TlCaZrF7 (Cmcm) by r2SCAN shifted to the HSE06 gap → refractive index at long wavelengths 1.59, electronic permittivity 2.52, refractive index at 589 nm 1.61, birefringence at long wavelengths 0.012, birefringence at 589 nm 0.014, Abbe number 50
NbWMo2B4 (Amm2) by DFT (r2SCAN) → resistivity times mean free path along worst axis 10.9 ×10⁻¹⁶ Ω m²
K2Cd(CO3)2 (R-3m) by DFT (r2SCAN) → volume 13.3 Å³/atom
Ru3Al2B2 (Cmmm) by DFT (r2SCAN) (remark: metallic, and in good metals electrons carry most of the heat) → electronic thermal conductivity by Wiedemann Franz at 300 K 18 W/(m K), bulk over shear modulus 2.17, longitudinal sound speed 7.10 km/s, transverse sound speed 3.79 km/s, mean sound speed 4.24 km/s, Debye temperature 565 K, minimum lattice thermal conductivity 1.6 W/(m K)
orthorhombic perovskite NaNiF3 by r2SCAN+U → Neel temperature 109 K, mean field temperature 152 K, Curie Weiss temperature -155 K, magnon bandwidth 40 meV, fastest magnon speed 14 km/s; vs measured: Néel temperature 149 K (orthorhombic distorted perovskite), Curie-Weiss temperature -280 K (orthorhombic)
YMg3Ni8 (R3m) by DFT (r2SCAN) → resistivity times mean free path along worst axis 12.4 ×10⁻¹⁶ Ω m²
YbPtZn (Pnma) by DFT (r2SCAN) → reflectance (450 nm) 49 %, reflectance (550 nm) 55 %, reflectance (633 nm) 61 %, reflectance (650 nm) 61 %
LaCoRuB2 (I-4m2) by DFT (r2SCAN) → elastic constant (C11) 287 GPa, elastic constant (C12) 98.0 GPa, elastic constant (C13) 67.8 GPa, elastic constant (C33) 183 GPa, elastic constant (C44) 38.1 GPa, elastic constant (C66) 126 GPa
CdP2O6 (C2/c) by r2SCAN shifted to the HSE06 gap → onset of direct absorption at 1 per μm 6.93 eV, theoretical onset above band gap 0.79 eV, onset of direct absorption at 10 per μm 7.78 eV, direct absorption at 589 nm 0.00 per μm, efficiency of an ideal solar cell 0.5 μm thick by direct absorption 0.0 %
Li2VSiO5 (P4/nmm) by r2SCAN+U → bulk over shear modulus 1.69, longitudinal sound speed 7.98 km/s, transverse sound speed 4.59 km/s, mean sound speed 5.10 km/s, Debye temperature 706 K, minimum lattice thermal conductivity 2.1 W/(m K)
Y2Ni4GeSi3 (P-4m2) by DFT (r2SCAN) → shear modulus 70.9 GPa, Young's modulus 183 GPa, Poisson ratio 0.29, density 6.33 g/cm³, hydrostatic bulk modulus 146 GPa, universal anisotropy index 0.40
TaNiRh2 (P4/mmm) by DFT (r2SCAN) → quadrupole coupling size (Ni) 5.05 MHz, highest NQR line (Ni) 2.53 MHz, field gradient Vzz (Rh) -5.33 ×10²¹ V/m², field gradient's asymmetry (Rh) 0.99
RbSb (P212121) by r2SCAN+rVV10 shifted to the HSE06 gap → refractive index at long wavelengths 2.74, electronic permittivity 7.52, refractive index at 589 nm 3.19, birefringence at long wavelengths 0.494, birefringence at 589 nm 0.525, onset of direct absorption at 1 per μm 1.15 eV
C22H24CdCl2N8O2S2 (P-1) by r2SCAN+rVV10 → electron mass (at 10° from the normal to the ac plane) 2.9 m_e, electron mass (at 8° from a) 17 m_e
Zr2PtIn (P4/mmm) by DFT (r2SCAN) → quadrupole coupling size (In) 265 MHz, highest NQR line (In) 44.2 MHz
Y3RhPt2Sn3 (P-62m) by DFT (r2SCAN) → mean Bader charge (Y) 1.74 e, mean Bader charge (Rh) -1.23 e, mean Bader charge (Pt) -1.85 e, mean Bader charge (Sn) -0.10 e
YMg4Pd5 (P4/mmm) by DFT (r2SCAN) → interband ε2 (0.5 eV) 80, interband ε2 (0.75 eV) 46, interband ε2 (1 eV) 23, interband ε2 (1.25 eV) 13, interband ε2 (1.5 eV) 10, interband ε2 (2 eV) 9.4
La3SbTe2 (Immm) by r2SCAN+rVV10 → mean Bader basin volume (La) 24.7 Å³, mean Bader basin volume (Sb) 44.3 Å³, mean Bader basin volume (Te) 43.2 Å³
Y4Pd3 (R-3m) by DFT (r2SCAN) → interband ε2 (3 eV) 5.4, interband ε2 (5 eV) 7.5
Y2RhPd (P4/mmm) by DFT (r2SCAN) → absorption of a small sphere in water (400 to 700 nm) 26 μm²/μm³, absorption of a small sphere in water (700 to 1350 nm) 6.3 μm²/μm³
Zn2SnSiN4 (Pmn21) by DFT (r2SCAN) → bulk modulus 181 GPa
YBO2Te (Cmc21) by r2SCAN shifted to the HSE06 gap → refractive index at long wavelengths 2.18, electronic permittivity 4.73, refractive index at 589 nm 2.34, birefringence at long wavelengths 0.369, birefringence at 589 nm 0.546, onset of direct absorption at 1 per μm 2.82 eV
Ta3Ru (P4/mmm) by DFT (r2SCAN) → electrons per atom (filled shells, Ta 5d) 3.9, band centre from the Fermi level (filled shells, Ta 5d) -2.46 eV, electrons per atom (filled shells, Ru 4d) 7.3, band centre from the Fermi level (filled shells, Ru 4d) -3.25 eV
Y3PtAl3Ge2 (P-62m) by DFT (r2SCAN) → electrons per atom (filled shells, Ge 4s) 1.3, band centre from the Fermi level (filled shells, Ge 4s) -9.32 eV, electrons per atom (filled shells, Ge 4p) 3.0, band centre from the Fermi level (filled shells, Ge 4p) -3.19 eV